* amorphous-phase InGaZnO₄, Ga atom (bonded to 4 O; 3.52 Å from the defect) at an O vacancy holding one H (charge +1; as H on metal; the missing O was bonded to 3 In and 1 Zn; nearest metals Zn at 1.9 Å, In at 2.0 Å, In at 2.4 Å, In at 2.4 Å and Ga at 3.5 Å): HSE06 on r2SCAN geometries (remark: such values missed their lab check; a learned potential made the glass) ⁷¹Ga quadrupolar coupling constant C_Q -10.5 MHz